compound  symmetry  system  functional  remark  electronic density of states near the Fermi level (within about 0.4 eV) [states/eV per atom]
ordered Ta₀.₂₅Nb₀.₇₅As₀.₅P₀.₅  Pmm2, #25  silicon substitutional on arsenic (next to 4 Nb and 2 Ta), dopant: Si, 25%  r²SCAN+rVV10  doubtful  0.318
W2C  Pbcn  neutral C vacancy, 24-atom cell  PBEsol  -  0.478